{"compound": "wurtzite CoO(0001) with 5.7 bridging OH per nm² (a model of native cobalt oxide)", "system": "reaction O-H* + Hf(NMe2)4 → O-Hf(NMe2)3* + HNMe2 (Hf(NMe2)4 = tetrakis(dimethylamido)hafnium) at a full inhibitor layer of 3-hexyne (bound by hexyne + H* → C6H11*; 2.8 per nm²), less one molecule per cell,, surface cell area 1.40 nm², p = 10 Pa", "method": "transition-state theory on HSE06-D3(BJ)//r2SCAN+rVV10", "remark": "not checked against measurements; from a constrained structure, not a true saddle; the top may be a constrained point on the way into the layer; with estimated vibrations", "Arrhenius activation energy Ea with the adsorbed state as initial state, T = 250 °C [eV]": 0.75, "log10(k/s⁻¹) from the adsorbed state at 250 °C": 4.9, "decadic logarithm of the reverse reaction rate constant, k in s⁻¹, at 250 °C": 3.6, "log10 of the reaction probability at 250 °C": -6.2}
{"compound": "bare (111) face of copper", "system": "bis(hexafluoroacetylacetonato)copper adsorbed on a full inhibitor layer of aniline (bound by aniline → C6H6N* + ½ H2; 5.4 per nm²), A = 1.48 nm² per cell", "method": "r2SCAN+rVV10", "remark": "not checked against measurements; crowded by its periodic images", "E_ads of the molecule (negative = bound) [eV]": -1.04}
{"compound": "disordered RuO2/Ru(0001) with 3.8 OH nm⁻², a stand-in for ruthenium's native oxide", "system": "tetrakis(dimethylamido)zirconium adsorbed, A = 1.57 nm² per cell", "method": "transition-state theory on rev-vdW-DF2//r2SCAN+rVV10", "remark": "not checked against measurements; includes a change of the surface's moments; includes a rearrangement of the surface; its electronic state is in doubt; one patch of a glass that a learned potential made", "activation energy of non-dissociative desorption at 250 °C (Arrhenius) [eV]": 2.93, "log10 of the rate coefficient for molecular desorption in s⁻¹ at 150 °C": -12.0, "log10 of the rate coefficient for molecular desorption in s⁻¹ at 250 °C": -5.3, "log10 of the rate coefficient for molecular desorption in s⁻¹ at 350 °C": -0.8, "log10 of the rate coefficient for molecular desorption in s⁻¹ at 450 °C": 2.5}
{"compound": "amorphous HfO2 with 6.7 OH per 100 Å² of surface", "system": "reaction Hf(NMe2)4 → HfC8H24N4(H)* (in which the surface's O-H bond parts, with what it took from the surface in brackets; Hf(NMe2)4 = tetrakis(dimethylamido)hafnium) at a full inhibitor layer of (dimethylamino)dimethyl(3,3,3-trifluoropropyl)silane (bound by SiMe2(C2H4CF3)(NMe2) + H* → SiC5H10F3* + C2H7N; 1.7 per nm²), A = 1.19 nm² per cell", "method": "optB88-vdW//r2SCAN+rVV10", "remark": "not checked against measurements; a product has no bond to the surface, and might desorb; one patch of a glass that a learned potential made", "adsorbed-product state energy with respect to the isolated reactants [eV]": -0.56}
{"compound": "clean NiAl (110) facet", "system": "reaction Ru(EtCp)2 → Ru(EtCp)* + EtCp* (Ru(EtCp)2 = bis(ethylcyclopentadienyl)ruthenium), surface cell area 0.92 nm², p = 10 Pa", "method": "transition-state theory on r2SCAN+rVV10", "remark": "this method missed its lab check on sticking probabilities; a lower path may exist; crowded by its periodic images; the product can fall back, so it assumes a further step that takes 1 s; with estimated vibrations", "log10 of the site-normalised net rate (s⁻¹) at 150 °C, parallel reactions not considered": -12.5, "log10 of the site-normalised net rate (s⁻¹) at 250 °C, parallel reactions not considered": -10.2, "log10 of the site-normalised net rate (s⁻¹) at 350 °C, parallel reactions not considered": -9.4, "log10 of the site-normalised net rate (s⁻¹) at 450 °C, parallel reactions not considered": -9.8}
{"compound": "OH-terminated a-MoO3 (4.1 OH/nm²) as a model for molybdenum native oxide", "system": "bis(ethylcyclopentadienyl)ruthenium adsorbed on a full inhibitor layer of pyridine (bound by pyridine → C5H4N* + H*; 2.0 per nm²), surface cell area 1.46 nm², p = 10 Pa", "method": "transition-state theory on rev-vdW-DF2//r2SCAN+rVV10", "remark": "not checked against measurements; a structure isn't fully relaxed; one patch of a glass that a learned potential made; with estimated vibrations", "log10 of the equilibrium fractional coverage by the intact molecule at 250 °C, ignoring reactions": -5.9}
{"compound": "β-Si3N4(0001) with 6.0 OH and 6.0 NH per nm², carrying the product of O-H* + Mo(NtBu)2(NMe2)2 → O-Mo(NtBu)2(NMe2)* + HNMe2", "system": "reaction Mo(NtBu)2(NMe2)* + H2 → MoH(NtBu)2* + HNMe2, A = 1.50 nm² per cell", "method": "r2SCAN+rVV10", "remark": "the precursor's own reaction is doubtful; the reference surface relaxed to a lower form; the slab has a lower form", "Bader charge on the reacting Mo atom in the transition state [e]": 2.29, "Bader charge on the reacting N atom in the transition state [e]": -1.19}
{"compound": "clean TiN (100) facet", "system": "Mo(CO)6 adsorbed on a full inhibitor layer of butylamine (bound by BuNH2 → C4H10N* + ½ H2; 5.6 per nm²), less one molecule per cell,, A = 1.78 nm² per cell", "method": "rev-vdW-DF2//r2SCAN+rVV10", "remark": "not checked against measurements; the adsorbed precursor has a lower state, perhaps behind a barrier", "E_ads of the molecule (negative = bound) [eV]": -0.03}
{"compound": "amorphous Al2O3 with 7.2 OH per 100 Å² of surface", "system": "reaction O-[C3H9Si]* + InCp → O-In* + [C3H9Si]C5H5 (InCp = (cyclopentadienyl)indium) at a full inhibitor layer of (dimethylamino)trimethylsilane (bound by SiMe3(NMe2) + H* → SiC3H9* + C2H7N; 2.7 per nm²), surface cell area 1.11 nm², p = 10 Pa", "method": "transition-state theory on ωB97M-V//r2SCAN+rVV10", "remark": "not checked against measurements; an unconfirmed saddle; one patch of a glass that a learned potential made; the slab has a lower form; with estimated vibrations", "log10 of the site-normalised net rate (s⁻¹) at 150 °C, parallel reactions not considered": -21.3, "log10 of the site-normalised net rate (s⁻¹) at 250 °C, parallel reactions not considered": -17.1, "log10 of the site-normalised net rate (s⁻¹) at 350 °C, parallel reactions not considered": -14.3}
{"compound": "amorphous Ta2O5 with 4.7 OH per nm², carrying the product of O-H* + MoCp2H2 → O-MoH(C5H5)2* + H2", "system": "reaction MoH(C5H5)2* + H2 → MoH2(C5H5)2* + H* (with that H on an atom that held the fragment, and then MoC10H12 leaves to the gas), 1.27 nm² cell, gas at 10 Pa", "method": "transition-state theory on HSE06-D3(BJ)//r2SCAN+rVV10", "remark": "not checked against measurements; a lower path may exist; an upper limit; one patch of a glass that a learned potential made; the precursor's own reaction is doubtful; the slab has a lower form", "log10 of the site-normalised net rate (s⁻¹) at 150 °C, parallel reactions not considered": -8.8, "log10 of the site-normalised net rate (s⁻¹) at 250 °C, parallel reactions not considered": -6.4, "log10 of the site-normalised net rate (s⁻¹) at 350 °C, parallel reactions not considered": -4.8, "log10 of the site-normalised net rate (s⁻¹) at 450 °C, parallel reactions not considered": -3.6}
{"compound": "H/4H-SiC(0001) (one H on every first-layer Si)", "system": "reaction Si-H* + Ru(PhEt)(Et-chd) → Si-Ru(PhEt)(Et-chd·H)* (Ru(PhEt)(Et-chd) = (1-ethyl-1,4-cyclohexadiene)(ethylbenzene)ruthenium), surface cell area 0.98 nm², p = 10 Pa", "method": "transition-state theory on optB88-vdW//r2SCAN+rVV10", "remark": "r2SCAN+rVV10 missed its lab check on sticking probabilities; a lower path may exist; crowded by its periodic images; its electronic state is in doubt; on the hexagonally stacked one of this polytype's two terraces; the path was followed in a higher electronic state; the product can fall back, so it assumes a further step that takes 1 s; the saddle may be that of another motion; with estimated vibrations", "log10 of the site-normalised net rate (s⁻¹) at 150 °C, parallel reactions not considered": -25.5, "log10 of the site-normalised net rate (s⁻¹) at 250 °C, parallel reactions not considered": -20.7, "log10 of the site-normalised net rate (s⁻¹) at 350 °C, parallel reactions not considered": -17.4, "log10 of the site-normalised net rate (s⁻¹) at 450 °C, parallel reactions not considered": -15.5}
{"compound": "bare (10-10) face of ruthenium", "system": "HfCl4 adsorbed on a full inhibitor layer of (dimethylamino)trimethylsilane (bound by SiMe3(NMe2) → SiC5H14N* + ½ H2; 2.2 per nm²), A = 0.92 nm² per cell", "method": "optB88-vdW//r2SCAN+rVV10", "remark": "not checked against measurements; it binds more strongly between the inhibitors; its electronic state is in doubt; r2SCAN+rVV10's magnetism here may be an artefact", "E_ads of the molecule (negative = bound) [eV]": -0.92}